First-principles data

With r2SCAN+rVV10, we obtain for one Kr atom in amorphous GeS2 network (static geometry at the minimum-energy site of one simulation cell, centre 2.97 Å from the closest atom of the guest-free glass, closest contact Kr···S = 3.50 Å) (remark: a learned potential made the glass) a QTAIM charge of Kr of -0.01 e, a largest single-atom displacement of the glass network of 0.60 Å and a ΔE_strain of the amorphous host of 0.13 eV.